DFT results

## MgCdHgTe3 (C2221, #20)
PBEsol results
electron effective mass: 0.06 m_e

## Mg2SnS4 (Fd-3m, #227)
r2SCAN results
electron effective mass: 0.16 m_e

## paraelectric LiTaO3
HSE06 results
remark: doubtful
electron effective mass: 0.63 m_e

## MgCdZnSe3 (P63mc, #186), at a pressure of 1.5 GPa
GLLB-SC results
electron effective mass: 0.14 m_e

## Mg2CdZnS4 (Cm, #8), at a pressure of 1.5 GPa
PBEsol results
electron effective mass: 0.19 m_e

## Cu3NbS4 (P-43m), on the lattice of Cu3VS4
MVS results
electron effective mass: 1.21 m_e

## LN-type ZnSnO3, -0.75% (11-20) biaxial strain
BEEF-vdW results
electron effective mass: 0.18 m_e

## SrInAlS4 (P4/nbm, #125)
r2SCAN+D3(BJ)-ATM results
electron effective mass: 0.34 m_e

## NaCl (R3m), +3% biaxial strain in the (11-20) plane
PBEsol+D3 results
electron effective mass: 0.48 m_e

## LiLa2NbO6 (P21/c, #14), under uniaxial strain of +1% in the [001] direction, other dimensions fixed
r2SCAN results
electron effective mass: 2.17 m_e

## KHg2PSe4 (I222, #23)
PBEsol results
electron effective mass: 0.10 m_e

## SnPb2TeO4Br2 (Amm2, #38), +1.2% (100) biaxial strain
r2SCAN results
electron effective mass: 0.35 m_e

## Rb2CaMgBi2 (P-4m2, #115)
LDA (VWN) results
electron effective mass: 0.08 m_e

## InSbSe3 (Cmc21)
r2SCAN+D3(BJ) results
electron effective mass: 0.27 m_e

## delafossite YCuO2 (R-3m, #166), +1% (0001) biaxial strain
r2SCAN results
electron effective mass: 0.69 m_e

## Ba2Bi2O5 (P21/c, #14), at a pressure of 3 GPa
PBEsol results
electron effective mass: 0.54 m_e